Computed values

We ran rev-vdW-DF2 on Si/Ti-terminated TiSi(210) with one outermost Si atom replaced by I (b shortest, a longest axis, I relaxes away from the substitutional position) and found that its vertical position of I above the clean surface's outermost atoms is 1.35 angstrom, its off-center displacement of I is 1.56 angstrom, its minimum I–Ti interatomic distance is 2.79 angstrom, its Bader net atomic charge Q(I) is -0.60 e and its maximal displacement magnitude among host atoms is 0.14 angstrom.